Si-CH$_{3}$-terminated α-cristobalite SiO$_{2}$(101) at 4.9 groups nm⁻², etch step (*O)3Si(CH3) + HCl(g) → (*O)2SiCl(CH3) + *OH (HCl breaking the Si-O back bond), 1.63 nm² cell by transition-state theory on HSE06-D3(BJ)//r²SCAN+rVV10 with a ωB97M-V cluster correction (remark: r2SCAN+rVV10 missed its lab check on barriers) => log10 of the rate of crossing the barrier in s⁻¹ (from the gas at 1 Torr, per free site, 25 °C) -21.8, log10 of the rate of crossing the barrier in s⁻¹ (from the gas at 1 Torr, per free site, 250 °C) -11.5, log10 of the rate of crossing the barrier in s⁻¹ (from the gas at 1 Torr, per free site, 600 °C) -5.9, log10 of the rate constant of crossing the barrier in s⁻¹ (from the adsorbed state, 25 °C) -17.1, log10 of the rate constant of crossing the barrier in s⁻¹ (from the adsorbed state, 250 °C) -4.8, log10 of the rate constant of crossing the barrier in s⁻¹ (from the adsorbed state, 600 °C) 1.8
Ge(100) (2×1) dimer surface, one OH and one H per dimer, OH on the same-side atom of successive dimers, reaction O-H* + InMe3 → O-InMe2* + CH4 (first ligand exchange), 1.28 nm² cell by transition-state theory on r²SCAN+rVV10 (remark: this method missed its lab check on barriers) => log10 of the rate of crossing the barrier in s⁻¹ (from the gas at 1 Torr, per free site, 200 °C) 2.9, log10 of the rate of crossing the barrier in s⁻¹ (from the gas at 1 Torr, per free site, 300 °C) 2.4, log10 of the rate of crossing the barrier in s⁻¹ (from the gas at 1 Torr, per free site, 400 °C) 2.0, log10 of the rate constant of crossing the barrier in s⁻¹ (from the adsorbed state, 100 °C) 3.8, log10 of the rate constant of crossing the barrier in s⁻¹ (from the adsorbed state, 200 °C) 5.8, log10 of the rate constant of crossing the barrier in s⁻¹ (from the adsorbed state, 300 °C) 7.0